When ErNiSb(110) [F4̄3m] grown on BiOF(001) [P4/nmm] is calculated with r2SCAN+rVV10 with HSE06 band edges (remark: 4f levels left out), the valence band offset Ev(ErNiSb) − Ev(BiOF) is 3.04 eV and the conduction band offset Ec(ErNiSb) − Ec(BiOF) is -0.765 eV.

When BaTiO₃(112̄0) [R3m] grown on BaSnO₃(110) [Pm3̄m] is calculated with r2SCAN+rVV10 with HSE06 band edges, the valence band offset Ev(BaTiO₃) − Ev(BaSnO₃) is 0.188 eV and the conduction band offset Ec(BaTiO₃) − Ec(BaSnO₃) is 1.27 eV.

When YScO₃(100) [Pnma] grown on CuGaS₂(110) [I4̄2d] is calculated with r2SCAN+rVV10 with HSE06 band edges, the valence band offset Ev(YScO₃) − Ev(CuGaS₂) is -2.45 eV and the conduction band offset Ec(YScO₃) − Ec(CuGaS₂) is 1.67 eV.

When I-4 ZnIn2Se4(100) on Pbam PbZrO3(001) is calculated with r2SCAN+rVV10 with HSE06 band edges, the valence band offset Ev(ZnIn₂Se₄) − Ev(PbZrO₃) is -0.983 eV and the conduction band offset Ec(ZnIn₂Se₄) − Ec(PbZrO₃) is -2.70 eV.

We ran r2SCAN+rVV10 with HSE06 band edges on WS₂(0001) [P6₃/mmc] grown on Pr₂O₂S(0001) [P3̄m1], lattice match 2 (remark: 4f levels left out) and found that its valence band offset Ev(WS₂) − Ev(Pr₂O₂S) is 0.506 eV and its conduction band offset Ec(WS₂) − Ec(Pr₂O₂S) is -1.87 eV.

We ran r2SCAN+rVV10 with HSE06 band edges on F-43m BN(100) on I41/a CaMoO4(001) and found that its valence band offset Ev(BN) − Ev(CaMoO₄) is 1.65 eV and its conduction band offset Ec(BN) − Ec(CaMoO₄) is 2.62 eV.

When NaScO₂(0001) [R3̄m] grown on ZnO(101̄0) [P6₃mc] is calculated with r2SCAN+rVV10 with HSE06 band edges, the valence band offset Ev(NaScO₂) − Ev(ZnO) is -0.0747 eV and the conduction band offset Ec(NaScO₂) − Ec(ZnO) is 3.19 eV.

When SiO₂(110) [I4̄2d] grown on TaON(100) [P2₁/c] is calculated with r2SCAN+rVV10 with HSE06 band edges, the valence band offset Ev(SiO₂) − Ev(TaON) is -1.94 eV and the conduction band offset Ec(SiO₂) − Ec(TaON) is 2.81 eV.

When AgInTe₂(110) [I4̄2d] grown on SnO₂(100) [P4₂/mnm] is calculated with r2SCAN+rVV10 with HSE06 band edges, the valence band offset Ev(AgInTe₂) − Ev(SnO₂) is 2.82 eV and the conduction band offset Ec(AgInTe₂) − Ec(SnO₂) is 0.765 eV.

When Immm Li2PdO2(001) on R-3m Bi2GeTe4(0001) is calculated with r2SCAN+rVV10 with HSE06 band edges, the valence band offset Ev(Li₂PdO₂) − Ev(Bi₂GeTe₄) is -0.296 eV and the conduction band offset Ec(Li₂PdO₂) − Ec(Bi₂GeTe₄) is 2.61 eV.

We ran r2SCAN+rVV10 with HSE06 band edges on F-43m ZnS(110) on P63mc AlN(11-20) and found that its valence band offset Ev(ZnS) − Ev(AlN) is 0.690 eV and its conduction band offset Ec(ZnS) − Ec(AlN) is -1.55 eV.

We ran r2SCAN+rVV10 with HSE06 band edges on Pbam PbZrO3(100) on F-43m CdS(110), fit 2 and found that its valence band offset Ev(PbZrO₃) − Ev(CdS) is 0.896 eV and its conduction band offset Ec(PbZrO₃) − Ec(CdS) is 2.32 eV.

We ran r2SCAN+rVV10 with HSE06 band edges on Pnma BaH2(001) on F-43m AlSb(110) and found that its valence band offset Ev(BaH₂) − Ev(AlSb) is -1.63 eV and its conduction band offset Ec(BaH₂) − Ec(AlSb) is 0.697 eV.

When GeTe(112̄0) [R3m] grown on C(110) [Fd3̄m] is calculated with r2SCAN+rVV10 with HSE06 band edges, the valence band offset Ev(GeTe) − Ev(C) is 1.48 eV and the conduction band offset Ec(GeTe) − Ec(C) is -3.12 eV.

We ran r2SCAN+rVV10 with HSE06 band edges on Cu₂CdGeS₄(010) [Pmn2₁] grown on Sb₂Te₃(0001) [R3̄m] and found that its valence band offset Ev(Cu₂CdGeS₄) − Ev(Sb₂Te₃) is -0.995 eV and its conduction band offset Ec(Cu₂CdGeS₄) − Ec(Sb₂Te₃) is 0.491 eV.

We ran r2SCAN+rVV10 with HSE06 band edges on BaSe(100) [Fm3̄m] grown on BaSiO₃(001) [P2₁2₁2₁] and found that its valence band offset Ev(BaSe) − Ev(BaSiO₃) is 2.50 eV and its conduction band offset Ec(BaSe) − Ec(BaSiO₃) is -1.29 eV.

We ran r2SCAN+rVV10 with HSE06 band edges on RbHoO₂(101̄4) [R3̄m] grown on CuInS₂(101) [I4̄2d] (remark: 4f levels left out) and found that its valence band offset Ev(RbHoO₂) − Ev(CuInS₂) is -0.306 eV and its conduction band offset Ec(RbHoO₂) − Ec(CuInS₂) is 3.57 eV.

We ran r2SCAN+rVV10 with HSE06 band edges on Sr₂SnS₄(010) [Ama2] grown on HfSe₂(0001) [P3̄m1] and found that its valence band offset Ev(Sr₂SnS₄) − Ev(HfSe₂) is 0.0814 eV and its conduction band offset Ec(Sr₂SnS₄) − Ec(HfSe₂) is 2.67 eV.

When Ca₄Bi₂O(001) [I4/mmm] grown on BaSnO₃(100) [Pm3̄m] is calculated with r2SCAN+rVV10 with HSE06 band edges, the valence band offset Ev(Ca₄Bi₂O) − Ev(BaSnO₃) is 4.10 eV and the conduction band offset Ec(Ca₄Bi₂O) − Ec(BaSnO₃) is 2.44 eV.

We ran r2SCAN+rVV10 with HSE06 band edges on P4/nmm SmSF(001) on F-43m AlP(100) (remark: 4f levels left out) and found that its valence band offset Ev(SmSF) − Ev(AlP) is -1.57 eV and its conduction band offset Ec(SmSF) − Ec(AlP) is -1.80 eV.

When Fm-3m GeTe(110) on Pmc21 ScAlN2(110) [wurtzite (10-10)], fit 2 is calculated with r2SCAN+rVV10 with HSE06 band edges, the valence band offset Ev(GeTe) − Ev(ScAlN₂) is 2.66 eV and the conduction band offset Ec(GeTe) − Ec(ScAlN₂) is -1.27 eV.

We ran r2SCAN+rVV10 with HSE06 band edges on Pm-3m KMgF3(100) on Amm2 BaTiO3(100) and found that its valence band offset Ev(KMgF₃) − Ev(BaTiO₃) is -3.90 eV and its conduction band offset Ec(KMgF₃) − Ec(BaTiO₃) is 2.38 eV.

When SrGa₄O₇(110) [C2/c] grown on Si(100) [Fd3̄m] is calculated with r2SCAN+rVV10 with HSE06 band edges, the valence band offset Ev(SrGa₄O₇) − Ev(Si) is -3.48 eV and the conduction band offset Ec(SrGa₄O₇) − Ec(Si) is -0.224 eV.

When KMgF₃(100) [Pm3̄m] grown on SrMnO₃(100) [Pm3̄m] is calculated with r2SCAN+rVV10 with HSE06 band edges, the valence band offset Ev(KMgF₃) − Ev(SrMnO₃) is -3.13 eV and the conduction band offset Ec(KMgF₃) − Ec(SrMnO₃) is 4.72 eV.